Calculated properties

intermediate in the aqueous cleavage of the Si-C bond of SiF3-CH2OH (a cluster model of a low-k film, as made or after a plasma) by OH⁻, 3 further explicit waters, etchant at 1 mol/L, associative path; at this point: adduct
functional: ωB97M-V/SMD//B3LYP-D4
Si–C(leaving group) Wiberg bond index: 0.74
IAO partial charge of the central Si: 1.89 e
IAO partial charge of the leaving carbon atom: -0.49 e
new-bond Si–O Wiberg index: 0.70

second transition state in the aqueous cleavage of the Si-C bond of Si(OH)3-CH3 (a cluster model of a low-k organosilicate) by F⁻, no further explicit waters, etchant at 1 mol/L, associative path; at this point: Si-C breaks and H transfer
functional: ωB97M-V/SMD//B3LYP-D4
Si–C(leaving group) Wiberg bond index: 0.17
IAO partial charge of the central Si: 1.94 e
IAO partial charge of the leaving carbon atom: -1.04 e

the intermediate in the aqueous cleavage of the Si-C bond of Si(OH)F2-CH3 (a cluster model of a low-k organosilicate) by water (helped by NH3), 3 further explicit waters, etchant at 1 mol/L, associative path; at this point: adduct
functional: ωB97M-V/SMD//B3LYP-D4
Si–C(leaving group) Wiberg bond index: 0.77
IAO partial charge of the central Si: 1.86 e
IAO partial charge of the leaving carbon atom: -0.93 e

first transition state in the aqueous cleavage of the Si-C bond of SiF3-CH2NH2 (a cluster model of a low-k film, as made or after a plasma) by water, 3 further explicit waters, in pure water, associative path; at this point: Si-O forms and H transfer
functional: ωB97M-V/SMD//B3LYP-D4
Si–C(leaving group) Wiberg bond index: 0.80
IAO partial charge of the central Si: 1.95 e
IAO partial charge of the leaving carbon atom: -0.59 e
WBI of the forming Si–O bond: 0.23